DFT results

gaseous RuCpMe(CO)2⁻, doublet, anion of: dicarbonyl(cyclopentadienyl)(methyl)ruthenium | ωB97X-D3(BJ) | Hirshfeld ρ_spin(Cp): 0.14 | CH3 spin population (Hirshfeld): 0.01 | minimum Hirshfeld spin population of an individual coordinated CO: 0.02 | max Hirshfeld ρ_spin on one CO ligand: 0.51
gaseous MoCpCl(CO)3⁺, doublet, cation of: tricarbonylchloro(cyclopentadienyl)molybdenum | ωB97X-D3(BJ) | Hirshfeld ρ_spin(Cp): 0.05 | spin population (Hirshfeld) of the chlorine atom: 0.14 | minimum Hirshfeld spin population of an individual coordinated CO: 0.03 | max Hirshfeld ρ_spin on one CO ligand: 0.11
gaseous RuCpEt(CO)2⁻, doublet, anion of: dicarbonyl(cyclopentadienyl)(ethyl)ruthenium | ωB97X-D3(BJ) | Hirshfeld ρ_spin(Cp): 0.14 | Hirshfeld spin population on the ethyl ligand: 0.01 | minimum Hirshfeld spin population of an individual coordinated CO: 0.02 | max Hirshfeld ρ_spin on one CO ligand: 0.51